- Pb2GeSn [Pmm2], at 3 GPa: HSEsol DOS near EF (about ±0.2 eV) 0.140 states/eV per atom
- MnNi₂CuN [P4/mmm, #123]: DFT-r2SCAN (remark: not the ground state) E_f -0.17 eV per atom
- Zn₂STe [P3m1, #156], ε = +3% along [112̄0], all other strain components zero: MACE-MPA-0 (machine-learned potential) ΔE vs. the undeformed cell 4.855 meV per atom, uniaxial stress (tension positive) 2.039 GPa
- NbCoSi [F4̄3m, #216]: PET-OMAD-S (machine-learned potential) (remark: without LO-TO splitting) highest phonon wavenumber at q = 0 (without LO–TO splitting) 334 1/cm